Computed values

lanthanum copper gold germanide (LaCuAuGe₂) (space group I4̄m2), neutral La self-interstitial, 25-atom host supercell, chemical potentials taken from the elemental phases; HSE (remark: doubtful: it includes the strain energy of another functional's geometry); energy of formation: 4.0 eV
intermetallic Mo₂Ru₄CuAl (space group R3̄m), neutral Mo antisite on the Ru site (8-fold site), 32-atom host supercell, chemical potentials taken from the elemental phases; r²SCAN; energy of formation: 0.8 eV
SrFeO2Cl (space group C2/m), (010) surface, 7.8 Å film; r²SCAN (remark: not the ground state); maximum site-projected spin moment: 3.916 μ_B
lanthanum scandium aluminum oxide (LaSc₂AlO₆) (space group R3); vdW-DF-cx (remark: doubtful); orientationally averaged effective hole mass (harmonic average): 2.019 mₑ